DFT results

1. MnNi<sub>7</sub>Bi<sub>2</sub>As<sub>2</sub> (space group No. 139): r²SCAN + spin-orbit coupling orbital moments (spins along c, Mn) 0.017 μB, orbital moments (spins along [110], Mn) 0.015 μB
2. CoIr (space group No. 51): r²SCAN + spin-orbit coupling orbital moments (spins along c, Co) 0.076 μB, orbital moments (spins along c, Ir) 0.051 μB, orbital moments (spins along a, Co) 0.076 μB, orbital moments (spins along a, Ir) 0.039 μB
3. YZr<sub>2</sub>Fe<sub>9</sub> (space group No. 166): r²SCAN + spin-orbit coupling orbital moments (spins along c, Y) -0.007 μB, orbital moments (spins along c, Zr) -0.023 μB, orbital moments (spins along a, Y) -0.006 μB, orbital moments (spins along a, Zr) -0.020 μB
4. V(BF4)2 (space group C2/c): r²SCAN + spin-orbit coupling orbital moments (spins along [1 0 0.87], V) -0.028 μB
5. La<sub>2</sub>CoNi<sub>3</sub>P<sub>4</sub> (space group No. 115): r²SCAN + spin-orbit coupling orbital moments (spins along c, La) -0.006 μB, orbital moments (spins along a, La) -0.005 μB
6. La<sub>2</sub>Co<sub>4</sub>Ge<sub>3</sub>P (space group No. 99): r²SCAN + spin-orbit coupling orbital moments (spins along c, P) 0.002 μB, orbital moments (spins along a, P) 0.001 μB
7. Ni<sub>4</sub>Rh<sub>3</sub>Cu (space group No. 139): r²SCAN + spin-orbit coupling orbital moments (spins along c, Cu) 0.005 μB
8. Fe4CoAl (space group P4/mmm): r²SCAN + spin-orbit coupling orbital moments (spins along c, Al) -0.002 μB, orbital moments (spins along a, Al) -0.002 μB